Computed values

Crystal, Symmetry, Functional, Result
LiAl2SbSe2, I-4m2, r2SCAN+rVV10, electron mass in the lightest direction 0.226 mₑ; electron mass in the heaviest direction 0.347 mₑ; density-of-states mass of the electrons 0.247 mₑ; electrons' distance to the next band at their edge 1.45 eV; hole mass in the lightest direction 0.368 mₑ; hole mass in the heaviest direction 3.203 mₑ
LiHoS2, R-3m, r2SCAN+rVV10, "electron mass in the lightest direction 0.42 mₑ; electron mass in the heaviest direction 0.53 mₑ; density-of-states mass of the electrons 1.15 mₑ; electrons' distance to the next band at their edge 3.42 eV; electrons' least distance to the next band, among the states near their edge 2.99 eV; hole mass in the lightest direction 0.43 mₑ"
SiAsH, Cmc21, r2SCAN+rVV10, "electron mass in the lightest direction 0.16 mₑ; electron mass in the heaviest direction 1.76 mₑ; density-of-states mass of the electrons 0.87 mₑ; electrons' distance to the next band at their edge 0.79 eV; electrons' least distance to the next band, among the states near their edge 0.42 eV; hole mass in the lightest direction 0.83 mₑ"
NaScSn, P4/nmm, DFT-r2SCAN, "electron mass in the lightest direction 0.53 mₑ; electron mass in the heaviest direction 0.78 mₑ; density-of-states mass of the electrons 1.44 mₑ; electrons' distance to the next band at their edge 0.28 eV; electrons' least distance to the next band, among the states near their edge 0.02 eV; hole mass in the lightest direction 1.44 mₑ"
B3AsP2, R3m, DFT-r2SCAN, electron mass in the lightest direction 0.257 mₑ; electron mass in the heaviest direction 1.108 mₑ; density-of-states mass of the electrons 2.398 mₑ; electrons' distance to the next band at their edge 0.87 eV; hole mass in the lightest direction 0.32 mₑ; hole mass in the heaviest direction 0.624 mₑ